First-principles data

Calculations on an ordered alloy with Ge on 1 of 16 Ru sites in Ru [P63/mmc] (neutral Ru15Ge cell of symmetry P-6m2, in tension along [0001], other stresses relaxed) with PBEsol yield a σ_true at 1% tensile strain of 4.98 GPa, a σ_true at 2.5% tensile strain of 11.9 GPa, a σ_true at 5% tensile strain of 21.8 GPa, a σ_true at 7.5% tensile strain of 29.8 GPa, a σ_true at 10% tensile strain of 35.0 GPa and a σ_true at 11.2% tensile strain of 35.8 GPa. Calculations on a single Cu adatom on Pt(111) with a quarter monolayer of S with PBEsol (remark: not checked against measurements; the added element's arrangement is assumed) yield an Ea for hopping along the fast-diffusion direction of 0.326 eV. With r2SCAN+rVV10//rev-vdW-DF2, we obtain for the reaction cyclo[CCHCHCHCHCH]* → cyclo[CCCHCHCHCH]* + H* on Ru/Si-terminated CsCl-type RuSi(110) precovered with 12.3 Si per nm² (0.97 nm² cell) (remark: the same calculation in rev-vdW-DF2 missed its lab check on clean surfaces' barriers; the barrier may be too high, as the path starts above the reactants' lowest state; the surface itself rearranges) an Ea,rev (from separately adsorbed products) of 1.45 eV and a TS energy shift, covered minus clean surface, gas-referenced of -0.12 eV. Calculations on gaseous ZnMeBr (name: bromo(methyl)zinc) with binary-encounter-Bethe (BEB) theory on G0W0 levels//ωB97X-D3(BJ) (remark: not checked against measurements) yield a total electron-impact ionization cross section at 100 eV of 10.1 Å², a total electron-impact ionization cross section at 200 eV of 8.20 Å², a total electron-impact ionization cross section at 500 eV of 5.07 Å² and a total electron-impact ionization cross section at 1000 eV of 3.19 Å². Calculations on vacancy-mediated Mn diffusion in Ti2CN [I4_1/amd, no. 141] (ordered alloy, substitutional on the Ti site, paired with a Ti vacancy) with PBEsol on r2SCAN geometries (remark: not checked against measurements) yield a binding energy of the solute–vacancy pair (positive values mean binding) of 0.37 eV. With ωB97X-D3(BJ), we obtain for the precursor complex for gas-phase protolysis, MoO2F2 + CH3CH(CH3)OH → MoO2(CH3CH(CH3)O)F + HF (calculated as a singlet) a H–F separation for the bond created by the reaction of 2.17 Å and a MBO(H–F) for the bond formed during the reaction of 0.00. Calculations on an O vacancy near the interface of SiO2 on the polar faces of Al0.25Ga0.75N (3.0 Å into the amorphous SiO2 from interface 1, the metal face, (0001), of Al0.25Ga0.75N against SiO2, total charge 0, reaction: Si-Si + H2O → Si-OH + H-Si) with HISS + transition-state theory with a kT/h prefactor (remark: one path at one site in one model; the molecule starts bonded to another atom; may include a change elsewhere in the stack; more than one step, with one saddle converged; not checked against measurements) yield a lg(kf/s⁻¹), ZPE-corrected, at 125 °C of -32.2 and a lg(kf/s⁻¹), ZPE-corrected, at 400 °C of -13.5. With r2SCAN, we obtain for a nearest-neighbor V_Zn–V_Se pair in cubic ZnSe (charge -2, atom: Zn with 3 Se at 2.55 to 2.61 Å and 2 Zn at 2.89 Å, 1.8 Å from the defect) a Zn Bader charge q (ground state) of 0.57 e and a shift in the QTAIM atomic charge of Zn from its value in the defect-free crystal of -0.23 e. With r2SCAN with HSE06 band edges, we obtain for the Mn_i defect in ordered Ga0.75Al0.25P [P-43m, no. 215] (ordered alloy) (remark: a lower state may be missing) a highest thermodynamically stable charge state of 2 e and a lowest stable defect charge state of 0.00 e. Calculations on an O atom (bonded to C, and to La of the surface; accepting an H bond from O) of intact adsorbed acetylacetone (enol) on clean h-La2O3(0001) surface (coverage 0.83 × 10¹⁴ cm⁻²) with HSE06 ΔSCF on r2SCAN+rVV10 geometries (remark: its lab check passed, but had no case like this; at best metastable, as a reacted form is lower; a little less sure, as it converged slowly) yield an EB(O 1s) (adsorbate-free surface E_vac = 0, calibrated to one experimental line) of 535.34 eV. With r2SCAN, we obtain for an isolated Mo atom dissolved in a-SiOₓ of composition x = 1.75 (q = +1 e, averaged over the simulation cells) (remark: not checked against measurements; the glass is a bond-switching model) an energy barrier to migrate 10 Å from the most stable site of 1.15 eV. With ωB97M-V/SMD//B3LYP-D4, we obtain for aqueous Ga-N scission with H3PO4 as the etching species (GaCl2(H2O)-NHGa(OH)2(H2O) cluster for GaN) (microsolvated by 3 extra waters, 1 mol/L etchant, metal binds the entering ligand first) (remark: this method missed its lab check; the metal has fewer neighbors than in many solids, so may react far more easily than its film; the metal may hold too few waters; ωB97M-V's barriers on metals are below measured ones; forms with a further bridge, which can be much lower, were left out) a maximum Gibbs energy rise from the reactants or any minimum to a later transition state at 25 °C of 58.7 kJ/mol and a log10 of the Eyring rate constant per bond (s⁻¹) at 25 °C and 1 M etchant of 2.5. With r2SCAN+rVV10, we obtain for the band of the O-H stretch of OH bonded to Ga (mixed with the O-H stretch of OH bonded to In and Zr; one mode per cell) at the reacting site after the step O-ZrCl3* + H2O → O-ZrCl2(OH)* + HCl (earlier: ZrCl4 binds at O-H and loses Cl as HCl) on a-InGaZnO4 (6.9 OH/nm²) (simulation cell of 1.2 nm²) (remark: such values missed their lab check in r2SCAN+rVV10; one small patch, and a learned potential made the glass; other bonds also changed, which the equation doesn't show; the product may have lower forms) a harm. freq. of 3811 cm-1, a fundamental frequency in the Morse oscillator model of 3625 cm-1 and a harmonic wavenumber ν̃ of the deuterated analogue (D instead of H) of 2775 cm-1. Calculations on Pb adatom on free-standing 1H-WSe2 monolayer with a WSe_3 vacancy cut from the upper face, one W removed with three of its Se neighbours with RPBE on r2SCAN+rVV10 geometries (remark: the same calculation in r2SCAN+rVV10 missed its lab check) yield a binding strength at the deepest site, measured from the isolated atom (positive if bound) of 2.29 eV, a transition-state energy relative to the isolated atom, for passage through the sheet of -1.07 eV, a most favourable site energy, adatom on the perfect sheet taken as zero of -1.87 eV and an energy change from an adatom on the pristine sheet to the transition state for crossing the sheet of -0.64 eV. Calculations on a nearest-neighbor Li_Ga–Ge_Ga pair in wurtzite GaN (lowest formation energy configuration for each q) with HSEsol (remark: not checked against measurements) yield an Ω_rel for q = +1 with EF at the valence-band maximum of 2.1 Å^3, a relaxation volume for q = +1, EF at the CBM of 8.0 Å^3, a biaxial strain coefficient of the formation energy ((001) plane, tensile strain positive) in charge state +1, Fermi energy at the valence-band maximum of -98 meV/%, a rate of change of the formation energy with uniaxial-stress tensile strain along [100], q = +1, Fermi energy at the valence band edge, lowest value over orientations of -52 meV/% and a maximum strain derivative of the defect formation energy over orientations, uniaxial tension along [100], charge state +1, Fermi level at the VBM of -6 meV/%. Calculations on O-site vacancy in 1:1 In:Zn amorphous oxide (cation atomic ratio) (S6 (162-atom structural model)) with HISS + transition-state theory with r2SCAN prefactors (remark: a learned potential made the glass; not checked against measurements) yield a log10 of the defect diffusivity in cm²/s, charge +2, 100 °C of -19.5, a log10 of the defect diffusivity in cm²/s, charge +2, 200 °C of -15.5 and a log10 of the defect diffusivity in cm²/s, charge +2, 300 °C of -12.9. Calculations on the reactant complex of the gas-phase protolysis Ga(C2H5)3 + PH3 → Ga(C2H5)2(PH2) + C2H6 (singlet) with ωB97X-D3(BJ) yield an entropy difference ΔS vs. free reactants (298 K, 1 bar) of -145.8 J/(mol K) and a Hirshfeld fragment charge (first reactant) of -0.23 e. With r2SCAN, we obtain for a Ga atom (bonded to 4 O; 3.73 Å from the defect) at an O vacancy holding one H (charge +1; as H on metal; the missing O was bonded to 1 Ga and 3 Zn; nearest metals Ga at 1.7 Å, Zn at 2.0 Å, Zn at 2.1 Å, Zn at 2.6 Å and Zn at 3.4 Å) in amorphous In-Ga-Zn oxide (In:Ga:Zn = 1:3:6) (remark: not checked against measurements; a learned potential made the glass; without the cell's charged background, about 0.2 eV higher per unit of positive charge; with the core hole its sign may differ) a Ga 1s binding energy shift in the initial-state approximation, relative to the Ga mean in the pristine film of 0.14 eV and a defect-induced initial-state shift in the Ga 1s binding energy of the same atom of 0.10 eV. With LAK on r2SCAN geometries, we obtain for an O atom (bonded to 2 In and 2 Zn; 3.66 Å from the defect) at an O vacancy (charge +2; the missing O was bonded to 2 Ga and 1 Zn; nearest metals Zn at 2.1 Å, Ga at 2.3 Å, Ga at 2.9 Å, Ga at 3.0 Å and Zn at 3.7 Å) in amorphous In-Ga-Zn-O (In:Ga:Zn = 1:2:1) (remark: such values missed their lab check; a learned potential made the glass) a ¹⁷O quadrupole coupling constant (C_Q) of -3.84 MHz. Calculations on a nearest-neighbor C_O–C_O pair in monoclinic ZrO2 (charge -1, spin 1/2, on the O site with 4 Zr at a mean 2.21 Å and the O site with 3 Zr at a mean 2.09 Å, about C1 symmetry, nucleus: Zr with 6 O at 2.11 to 2.21 Å and 1 C at 2.41 Å, 2.95 Å from the atom with the most spin) with DD-PBE0 on HSE06 geometries (remark: hardly checked against measurements for such a metal; this charge is never the stable one; the orbital term is left out, and may be large; the isotropic part lacks core polarization) yield a ⁹¹Zr dipolar hyperfine term T (A∥ = a_iso + 2T) of -6.27 MHz. With HSE06, we obtain for a nearest-neighbor Zr_Y–Ge_Y pair in cubic Y2O3 (charge +1, spin 1/2, on the Y site with 6 O at a mean 2.28 Å and the Y site with 6 O at a mean 2.28 Å, about C1 symmetry, nucleus: O with 3 Y at 2.23 to 2.26 Å and 1 Ge at 2.46 Å, 2.46 Å from the atom with the most spin) (remark: this charge is never the stable one) an atomic p spin population ρp (PAW sphere) of 0.072 electrons. Calculations on gaseous Fe(acac) (name: (acetylacetonato)iron) with CCSD(T)//ωB97X-D3(BJ) (remark: not checked against measurements) yield a first VDE of the corresponding monoanion of 0.79 eV. With harmonic transition-state theory on RPBE//rev-vdW-DF2, we obtain for CF2C(O)CC(CF3)O* → CF3C(O)CC(CF)O* + F* on Rh(100) a log10 k_fwd (s⁻¹) at 200 °C of 9.1, a log10 k_fwd (s⁻¹) at 300 °C of 9.9, a log10 k_fwd (s⁻¹) at 400 °C of 10.4 and a log10 of the reverse rate constant in s⁻¹ at 300 °C, per site at unit coverages of 2.4. Calculations on V_O near the SiO2/Si0.5Ge0.5(001) interface, Si0.5Ge0.5 strained to Si (0.9 Å into the Si0.5Ge0.5 from interface 1, total charge 0, reaction: Si-Si + H2O → Si-OH + H-Si) with r2SCAN+rVV10 (remark: one path at one site in one model; the bonds that change differ from those named; the reactants have a lower arrangement; not checked against measurements) yield an ETS − EIS of 0.32 eV and an energy difference between final and initial states, E_f − Ei of -1.17 eV. Calculations on CF2 adsorbed on α-quartz SiO2(10-10) with 7.6 vicinal silanols per nm² (molecularly adsorbed at 0.76 per nm²) with ωB97M-V//r2SCAN+rVV10 (remark: the same calculation in r2SCAN+rVV10 missed its lab check; at best metastable, as a reacted form is lower in r2SCAN+rVV10) yield an Ead (negative values indicate attraction to the surface) of -0.33 eV. Calculations on the reaction Al(N(CH3)2)F2* → AlF2* + N(CH3)2* on Al/Ru-terminated RuAl(110) with rev-vdW-DF2 yield an aluminum-nitrogen distance in the activated complex (bond being broken) of 2.21 Å, an absolute value of the transition-state imaginary frequency, frozen slab of 44 cm-1, a net adsorbate charge at the transition state from Bader analysis of -0.15 e and a ΔE_ZPE‡ for the forward reaction of -0.04 eV. Calculations on near-interfacial O_i defect in an a-Al2O3/a-SiO2 stack (z = 2.0 Å into a-Al2O3 (z = 0 at interface 1), bonding neighbors: q = +1, 1 Al + 1 O, and q = -2, 3 Al) with HSE06 (remark: one site in one model; includes a wider rearrangement of the stack; not converged with the cell's size; its depth differs with its charge; this method missed its lab check; includes rebonding) yield a mass-weighted displacement ΔQ between charge states 0 and -2 of 18.3 amu^½ Å. With HSE06, we obtain for an interstitial H atom near the interface of Al2SiO5 with GaN(0001) (in GaN, 1.8 Å from the Ga-face GaN(0001)/Al2SiO5 interface (no. 1), bonded to 1 N for q = +1 and 1 Ga for q = -1) (remark: one site in one model) a net magnetic moment (spin only) in charge state +1 of 0.00 μB, a shortest bond distance from the H atom, to a neighbouring N, charge state +1 of 1.009 Å and an IAO partial charge on H (charge state +1) of 0.27 e. Calculations on Ta_W in free-standing monolayer 2H-WS2 under 2% biaxial compressive strain with r2SCAN+rVV10 (remark: depends on the cell's size; a lower bound, as the guest's own compounds aren't counted; not checked against measurements) yield an E_form of the neutral defect, W-rich, Ta reference: bcc bulk of -0.38 eV and an E_form of the neutral defect, S-rich, Ta reference: bcc bulk of -2.89 eV. Calculations on near-interfacial V_O in an amorphous La2O3/SiO2 bilayer, both layers amorphous (5.9 Å into the amorphous SiO2 from interface 1, total charge 0, reaction: Si-Si + HF → Si-F + H-Si) with RPBE (remark: one path at one site in one model; an end point may not be fully relaxed; not checked against measurements) yield an initial-state energy on the reaction path, measured from the bare neutral site and isolated HF of 0.08 eV, an energy of the transition state with respect to the neutral site plus free HF of 1.05 eV and an energy change from the isolated neutral site and gaseous HF to the final state of -1.49 eV. Calculations on an F atom (bonded to Ga of the surface) of reacted hexafluorobutadiene (split into F (on Ga) and C4F5 (on Ga and O)) on clean β-Ga2O3(010) slab (coverage 0.73 × 10¹⁴ cm⁻²) with r2SCAN+rVV10 (remark: the surface is metastable, as it has a lower form; other products may be lower) yield a fluorine–gallium bond distance to the surface of 1.77 Å and a z coordinate relative to the highest non-hydrogen atom of the slab without adsorbate of 1.3 Å. Calculations on aqueous Ta-O scission with HCl as the etching species (TaO(OH)2-OTaO(OH)2 cluster for Ta2O5) (pathway with the new ligand coordinating to the metal first, 3 additional explicit waters, preformed etchant complex at 1 mol/L) with ωB97M-V/C-PCM//B3LYP-D4 (remark: this method missed its lab check; the change with temperature is unreliable; rough, as its top isn't a saddle; the metal has fewer neighbors than in many solids, so may react far more easily than its film; the metal may hold too few waters; ωB97M-V's barriers on metals are below measured ones; forms with a further bridge, which can be much lower, were left out) yield a log10 k (Eyring, per bond, k in s⁻¹, 80 °C, 1 M preassociated etchant) of -1.4.